## IrRhZnSn(110) (F-43m, cubic), t_film = 4.4 Å
HSEsol results
remark: doubtful: it includes the strain energy of another functional's geometry
surface energy: 1.7 J/m2

## YSiO(11-20) (R-3m, rhombohedral), t_film = 9.4 Å
rev-vdW-DF2 results
remark: doubtful: it includes the strain energy of another functional's geometry
surface energy: 1.5 J/m2

## Zr2N2O(101) (I4/mmm, tetragonal), t_film = 11.3 Å
SevenNet-0 (machine-learned potential) results
surface energy: 0.8 J/m2

## CrRu3(0001) (P6_3/mmc, hexagonal), t_film = 4.2 Å
SevenNet-0 (machine-learned potential) results
surface energy: 2.3 J/m2

## Cs2Cd2SPo2(010) (C2/m, monoclinic), t_film = 7.1 Å
PBEsol results
surface energy: 0.3 J/m2

## AgAsS(001) (Pnma, orthorhombic), t_film = 5.9 Å
LDA results
remark: doubtful: it includes the strain energy of another functional's geometry
surface energy: 0.8 J/m2

## SrTiSn3(11-20) (P6_3/mmc, hexagonal), t_film = 10.4 Å
r2SCAN+SOC results
remark: doubtful: it includes the strain energy of another functional's geometry
surface energy: 1.0 J/m2

## MnAgZn(110) (P4/nmm, tetragonal), t_film = 7.9 Å
LDA results
remark: doubtful: it includes the strain energy of another functional's geometry
surface energy: 1.9 J/m2

## WPt2(010) (Immm, orthorhombic), t_film = 5.9 Å
EAM (force field) results
surface energy: 2.1 J/m2

## LaRhNiGa2(100) (P4/nmm, tetragonal), t_film = 4.3 Å
HISS results
remark: doubtful: it includes the strain energy of another functional's geometry
surface energy: 1.2 J/m2

## LuPb2(100) (I4/mmm, tetragonal), t_film = 7.7 Å
r2SCAN results
surface energy: 0.8 J/m2

## CuInGa3(100) (P2_1/m, monoclinic), t_film = 11.9 Å
MS1 results
remark: doubtful: it includes the strain energy of another functional's geometry
surface energy: 0.7 J/m2

## full-Heusler ZrNi2Sn(110), t_film = 6.6 Å
LDA results
surface energy: 2.0 J/m2

## zinc metatitanate (ZnTiO3) (Cmc2_1, orthorhombic), (010) surface, t_film = 6.8 Å
r2SCAN+rVV10 results
surface energy: 0.8 J/m2

## hafnium monoboride (HfB) (Cmcm, orthorhombic), (001) surface, t_film = 6.4 Å
PBEsol results
surface energy: 3.0 J/m2

## Ba2Bi2S5(100) (C2/m, monoclinic), t_film = 11.8 Å
HISS+SOC results
remark: doubtful: it includes the strain energy of another functional's geometry
surface energy: 0.2 J/m2